Calculations on an O atom (neighbours Ga at 1.82 Å (which has 4 O), Zn at 1.92 Å (3 O), Zn at 2.11 Å (6 O), Zn at 2.14 Å (5 O); 5.15 Å from the defect) at an O vacancy holding one H (charge 0; as H on metal; the missing O was bonded to 3 In and 1 Ga; nearest metals Ga at 1.7 Å, In at 2.0 Å, In at 2.3 Å, In at 2.5 Å and Ga at 3.4 Å) in amorphous InGaZnO₄ (a-InGaZnO₄) with HSE06 on r²SCAN geometries (remark: not checked against measurements; a learned potential made the glass; this form is never the stable one in HSE06) yield a ¹⁷O isotropic hfcc of -46.8 MHz, a smallest-magnitude principal component of the oxygen-17 hyperfine interaction of -36.1 MHz, an intermediate-magnitude principal value of the ¹⁷O hyperfine tensor of -36.4 MHz and an oxygen-17 principal hyperfine parameter A of largest magnitude of -67.8 MHz.